Calculations on IrPd2Zn5 (space group #139) with r²SCAN yield a bulk modulus B of 163 GPa. With r²SCAN, we obtain for Pt6Zn5In (space group #71) a bulk modulus B of 190 GPa. With r²SCAN, we obtain for Mg5Ti (space group #51) a bulk modulus B of 46 GPa. With r²SCAN+rVV10, we obtain for LaPSe (space group Pnma) a bulk modulus B of 69 GPa. With r²SCAN, we obtain for ordered Ba0.5Ca0.5F (space group #166) a bulk modulus B of 40 GPa. With r²SCAN, we obtain for BaSn5 (space group #191) a bulk modulus B of 39 GPa. Calculations on CaAu2GaGe (space group #129) with r²SCAN yield a bulk modulus B of 87 GPa. With r²SCAN, we obtain for Ti2Ni3 (space group #63) a bulk modulus B of 181 GPa. Calculations on AgCrHfSe4 (space group #74) with r²SCAN yield a bulk modulus B of 69 GPa. With r²SCAN, we obtain for Ni2AuZn3 (space group P4/mmm) a bulk modulus B of 153 GPa. With r²SCAN, we obtain for Ca3Mg4Sn4 (space group #71) a bulk modulus B of 45 GPa. With r²SCAN, we obtain for BaCuGa6 (space group #123) a bulk modulus B of 65 GPa.